DFT results

AM05 run on trigonal potassium hexafluoropalladate(IV) [P-3m1], point defect Vac_K⁰, 27-atom simulation cell finished: total spin magnetic moment of the cell = 0.996 μB, largest single-site spin moment (m_max) = 0.134 μB
r²SCAN+rVV10 run on trigonal BaMgAg2V2O8 [P-3], point defect Sn_V, 1 out of 6 finished: total spin magnetic moment of the cell = 1 μB, largest single-site spin moment (m_max) = 0.272 μB
TPSS run on wadsleyite (magnesium orthosilicate), point defect Bi_Si, 1 out of 4 finished: total spin magnetic moment of the cell = 1 μB, largest single-site spin moment (m_max) = 0.232 μB
r²SCAN run on trigonal LN, point defect Se_Nb, 1 out of 8 finished: total spin magnetic moment of the cell = 1 μB, largest single-site spin moment (m_max) = 0.143 μB